Simulation summary

trigonal Cu$_{3}$Mg$_{3}$S$_{4}$Te$_{2}$ (No. 156) was studied in MS0, where its DOS near E$_{F}$ (about ±0.4 eV) equals 0.581 states/eV per atom.
Within MACE-MPA-0 (machine-learned potential), monoclinic Au$_{2}$RbCs$_{3}$As$_{2}$ (No. 6) (remark: doubtful: it relaxed to a cell whose proportions differ from the given one's by over 8%) is found to have a bulk modulus B$_{0}$ of 15 GPa.
rhombohedral SrRbCsTe$_{2}$O$_{8}$ (No. 160) was studied in SevenNet-l3i5 (machine-learned potential), where its lowest optical phonon frequency at Γ (imaginary shown as negative) equals -56.29 1/cm.
rhombohedral AlInS$_{3}$ (No. 161) was studied in DFT (r2SCAN), where its theoretical E$_{gap}$ equals 2.20 eV.